First-principles data

Q: What does r²SCAN give for Re3Os6Pd (Amm2)?
A: The mass per unit volume is 21.09 g/cc, the formation energy with respect to competing phases is 63 meV atom⁻¹, the E_coh per atom is 7.56 eV per atom and the N(EF) is 0.58 per eV per atom.